Calculated properties

With r2SCAN, we obtain for Tl₂PbCuF₆ in #2 an energy above hull (E_hull) of 47 meV/atom, an atomization energy per atom of 3.67 eV atom⁻¹, a volumetric mass density of 7.67 g/cm3 and a ΔH_f (incl. SOC) of -1.983 eV atom⁻¹.

With r²SCAN+U, we obtain for YbCu₃Mn₄O₁₂ in #204 a modulus of the manganese nuclear quadrupole coupling e²Qq/h of 10.3 MHz, a highest-frequency Mn NQR line of 3.07 MHz, a principal component of the electric field gradient at the oxygen site of -8.23 ×10²¹ V/m², a (V_xx − V_yy)/V_zz at the O site of 0.84, a modulus of the oxygen nuclear quadrupole coupling e²Qq/h of 5.10 MHz and a highest-frequency O NQR line of 1.38 MHz.

With r2SCAN, we obtain for La₂N₂Se in #15 an electron effective mass m_n* (density of states) of 0.53 m_e, a 300 K effective density of conduction-band states N_C of 9.7e+18 cm^-3, a gap to the next-higher conduction band of 0.80 eV, a hole effective mass m_h* of 0.73 m_e, a density of states effective mass of holes of 2.5 m_e and a valence band effective density of states N_v at 300 K of 1e+20 cm^-3.

With r2SCAN, we obtain for CaLa₂Ni₆ in #191 a partial DOS of Ca 3d states at E_F per eV and Ca atom of 0.12, a partial DOS of La 5d states at E_F per eV and La atom of 0.32, a partial DOS of La 4f states at E_F per eV and La atom of 0.026 and a partial DOS of Ni 3d states at E_F per eV and Ni atom of 0.29.

Calculations on Fr₂OsO₂F₄ in #12 with r2SCAN yield a mean Bader charge on francium atoms of 0.95 e, a mean Bader charge on osmium atoms of 2.68 e, a mean Bader charge on oxygen atoms of -0.87 e and a mean Bader charge on fluorine atoms of -0.71 e.

With r2SCAN, we obtain for Ag₂Te in #19 a mean Bader charge on silver atoms of 0.16 e and a mean Bader charge on tellurium atoms of -0.33 e.

Calculations on GdDyO₂(OH)₂ in #6 with r2SCAN yield a net magnetisation (Dy-4f moments not included) of 0.00 μB per formula unit.

With r2SCAN, we obtain for Cs₄IrO₅ in #79 a ⟨μ_spin(Ir)⟩ including induced moments of 3 μ_B.

Calculations on Ba₂BiPuO₆ in #12 with HSE06 yield a calculated electronic band gap of 2.38 eV.

With HSE06, we obtain for AcPaS₄ in #123 a calculated electronic band gap of 1.33 eV.

With r²SCAN+rVV10, we obtain for AgBiSe₂ in #141 a principal component of the electric field gradient at the selenium site of 13.6 ×10²¹ V/m² and a (V_xx − V_yy)/V_zz at the Se site of 0.78.

With r2SCAN, we obtain for Y2TiNbGe2 in P-4m2 a mean Bader charge on yttrium atoms of 1.54 e, a mean Bader charge on titanium atoms of 0.99 e, a mean Bader charge on niobium atoms of 0.05 e and a mean Bader charge on germanium atoms of -2.06 e.